Calculated properties

DFT-PBEsol predicts that MgO16P4Sn2Zn [C2/m] ((001) in-plane biaxial strain of -1.5%) has a volume of 11.3 Å³/atom.

DFT-r2SCAN gives the barium copper bismuth sulfide BaCuBiS3 [P2_1/m] a mean distance from the Cu site to its 6 nearest neighbours of 2.504 Å.

DFT-r2SCAN gives the cobalt nickel boride CoNi7B4 [Amm2] (uniaxial strain ∥ [001]: +1%) a net moment of 0.12 μB/atom.

DFT-PBEsol predicts that ZrGeO4 (zirconium germanate) [R-3m] has an elastic constant C13 of 207.7 GPa, an elastic constant C33 of 205.1 GPa, an elastic constant C44 of 184.5 GPa, a Poisson's ratio (Hill average) of 0.365, a longitudinal speed of sound in a polycrystal of 6.932 km/s and a transverse speed of sound in a polycrystal of 3.193 km/s.

DFT-r2SCAN gives the cadmium magnesium oxide Cd4MgO5 [I4/m] an energy of formation of -1.57 eV/atom.

SevenNet-0 (machine-learned potential) gives SrRhAs [P213] (remark: without LO-TO splitting) a top optical phonon of 243 cm-1.

SG4 gives the vanadium hafnium carbide V2Hf2C3 [R3m] a volume of 11.7 Å³/atom.

r2SCAN+D3(BJ) predicts that C11H6ClO3P [P-1] (under 3 GPa) has a lattice constant a of 6.486 Å, a lattice constant b of 8.034 Å, a lattice constant c of 9.546 Å, a density of 1.990 g/cm³, a mean distance to the nearest neighbour of 1.245 Å and a shortest distance from O to its first shell of neighbours of 1.201 Å.